Calculated properties

We ran r2SCAN on RhMg$_{2}$ (Cmcm) and found that its lattice parameter a is 3.206 Å, its b is 13.60 Å, its length of lattice vector c is 4.483 Å, its density is 5.148 g cm⁻³, its mean nearest-neighbour (NN) spacing is 2.684 Å and its shortest interatomic distance d$_{min}$ is 2.650 Å.
We ran HSE06+D3 on CdSnSe$_{2}$ (R3m) (remark: doubtful: two programs disagree under rev-vdW-DF2) and found that its lattice parameter a is 4.186 Å and its length of lattice vector c is 24.34 Å.